compound; space group; case; functional; remark; result; lab value
TaPd₂Ni; P4/mmm, No. 123; -; HSE06; -; "density of states within about 0.2 eV of the Fermi level 0.563 states/eV per atom; spin polarisation near the Fermi level 82.69 %; largest spin moment on one atom 0.471 μB"; -
CdSb2; I4122; -1.5% biaxial strain in the (110) plane; PBEsol; -; "density of states within about 0.2 eV of the Fermi level 0.109 states/eV per atom; energy relative to the unstrained cell 3.590 meV/atom; mean in-plane stress, positive in tension -1.296 GPa"; -
SrRhGe₂Si; I4mm, No. 107; -; LDA; -; density of states within about 0.2 eV of the Fermi level 0.342 states/eV per atom; -
YPt₂Al₃; P6/mmm, No. 191; -; HSE06; -; density of states within about 0.2 eV of the Fermi level 0.351 states/eV per atom; -
CaRu2Al3; P4/mmm; -; HISS; -; density of states within about 0.2 eV of the Fermi level 0.339 states/eV per atom; -
Y₄ZnSi₃; P4/mmm, No. 123; -; PBEsol; -; density of states within about 0.2 eV of the Fermi level 0.777 states/eV per atom; -
NbNi8; I4/mmm; -; PBEsol; -; "density of states within about 0.2 eV of the Fermi level 1.289 states/eV per atom; spin polarisation near the Fermi level -21.92 %; shear modulus (Hill average) 93.89 GPa; Young's modulus (Hill average) 248.1 GPa; elastic constant C11 386.7 GPa; elastic constant C12 112.9 GPa"; -
AgIr₇; P4/mmm, No. 123; -; HSE06; -; density of states within about 0.2 eV of the Fermi level 0.683 states/eV per atom; -
Ti2PtPd; P4/mmm; -; optB86b-vdW; -; "density of states within about 0.2 eV of the Fermi level 1.128 states/eV per atom; mean Fermi velocity 3.744 10⁵ m/s"; -
MnO; P4₂/mmc, No. 131; -; OFR2; not the ground state; "density of states within about 0.2 eV of the Fermi level 0.450 states/eV per atom; mean Fermi velocity 3.189 10⁵ m/s; spin polarisation near the Fermi level 25.73 %; largest spin moment on one atom 3.277 μB"; MnO (Fm-3m): ordered moment = 5 μB (for Mn, neutron diffraction)
Mo₂PtNi; Cmmm, No. 65; -; PBEsol+SOC; -; density of states within about 0.2 eV of the Fermi level 0.889 states/eV per atom; -
Nb₂Ni₃Co; R3̄m, No. 166; -; PBEsol; -; density of states within about 0.2 eV of the Fermi level 1.547 states/eV per atom; -
Mg₄CuGa; I422, No. 97; -; LDA; -; density of states within about 0.2 eV of the Fermi level 0.366 states/eV per atom; -
HfTa₃C₂N₂; P3m1, No. 156; -; HSE06; -; density of states within about 0.2 eV of the Fermi level 0.281 states/eV per atom; -
AlPd₃; Pm3̄m, No. 221; -; HSE06; -; "density of states within about 0.2 eV of the Fermi level 0.563 states/eV per atom; mean Fermi velocity 4.578 10⁵ m/s"; -
NiAg₂Zn₃; P4/mmm, No. 123; -; optB88-vdW; -; density of states within about 0.2 eV of the Fermi level 0.382 states/eV per atom; -
PtAl₃; P3̄m1, No. 164; -; optB88-vdW; -; "density of states within about 0.2 eV of the Fermi level 0.345 states/eV per atom; mean Fermi velocity 7.010 10⁵ m/s"; -
SrRuSi₃; I4mm, No. 107; lattice fixed to that of SrRuGe₃; OFR2; -; density of states within about 0.2 eV of the Fermi level 0.577 states/eV per atom; -
VWSb₄; Cm, No. 8; -; AM05; -; density of states within about 0.2 eV of the Fermi level 0.566 states/eV per atom; -
epsilon-Co₃N; -; -; optB88-vdW; -; "density of states within about 0.2 eV of the Fermi level 1.257 states/eV per atom; spin polarisation near the Fermi level -39.99 %; largest spin moment on one atom 0.770 μB"; -
NiO₂F; C222₁, No. 20; -; r2SCAN; -; density of states within about 0.2 eV of the Fermi level 0.513 states/eV per atom; -
V₄Au₂CN; P3̄m1, No. 164; -; PBEsol; -; "density of states within about 0.2 eV of the Fermi level 0.601 states/eV per atom; shear modulus (Hill average) 99.16 GPa; Young's modulus (Hill average) 258.6 GPa; elastic constant C11 368.8 GPa; elastic constant C12 140.3 GPa; elastic constant C13 148.5 GPa"; -
Lu₂B; Fm3̄m, No. 225; -; PBEsol; -; "density of states within about 0.2 eV of the Fermi level 0.772 states/eV per atom; mean Fermi velocity 3.581 10⁵ m/s; shear modulus (Hill average) 34.77 GPa; Young's modulus (Hill average) 91.33 GPa; Poisson's ratio (Hill average) 0.313; longitudinal speed of sound in a polycrystal 3.529 km/s"; -
NbMoCu6; P4/mmm; on the lattice of NbMoAl6; SOGGA; -; "density of states within about 0.2 eV of the Fermi level 1.126 states/eV per atom; spin polarisation near the Fermi level 13.55 %; largest spin moment on one atom 1.165 μB"; -